Q: What does r2SCAN+rVV10 give for GaNi$_5$Te$_2$ [#139] (remark: metallic, and in good metals electrons carry most of the heat)?
A: The Pugh's ratio B/G is 1.44, the P-wave velocity V$_P$ is 3.42 km/s, the shear sound velocity is 2.06 km/s, the mean sound speed is 2.27 km/s, the Θ$_D$ is 268 K and the minimal lattice thermal conductivity (k$_{min}$) is 0.66 W/mK.

Q: What does r2SCAN give for IrLaSb [#189]?
A: The real part of the dielectric function at 633 nm is 11 and the optical dielectric constant (imaginary part, 633 nm) is 14.

Task: estimate the r2SCAN+rVV10 result for C$_{21}$H$_{15}$FO$_2$ [#4].
Answer: F 2p PDOS per atom integrated over occupied states 5.3 and fluorine 2p band centre (filled states only, valence band top at zero) -5.56 eV

Q: What does r2SCAN give for Fe$_{21}$W$_2$P$_6$ [#225]?
A: The DOS at the Fermi level (SOC included) is 0.61 per eV per atom and the cohesion energy calculated with SO coupling is 4.69 eV per atom.

Task: estimate the r2SCAN result for GaInRh$_2$Sc$_4$ [#166].
Answer: Sc 3d PDOS per atom integrated over occupied states 1.8, DOS-weighted average of E − E$_F$ over occupied Sc 3d states -2.12 eV, Rh 4d PDOS per atom integrated over occupied states 8.4, DOS-weighted average of E − E$_F$ over occupied Rh 4d states -2.61 eV, In 5s PDOS per atom integrated over occupied states 1.2 and DOS-weighted average of E − E$_F$ over occupied In 5s states -6.35 eV

Task: estimate the r2SCAN result for Sc3PtN [Cmcm].
Answer: nearest-neighbour Sc–N distance 2.22 Å and nearest-neighbour Sc–Pt distance 2.78 Å

Q: What does r2SCAN+rVV10 shifted to the HSE06 gap give for C21H16FN [P-1]?
A: The refractive index n at 23° from [010] (λ = 589 nm) is 1.65, the real part of the refractive index at 589 nm with the electric field 31° off the a axis is 2.01 and the principal refractive index at 589 nm (axis inclined 29° to c) is 2.12.

Q: What does r2SCAN give for Al$_2$ZnS$_4$ [#121]?
A: The E$_f$ is -1.19 eV per atom.